- Co4MnPt (space group P2/m): PBEsol minimum distance from Co to its nearest neighbors 2.393 angstrom, longest Co–neighbour distance in the first coordination sphere 2.626 angstrom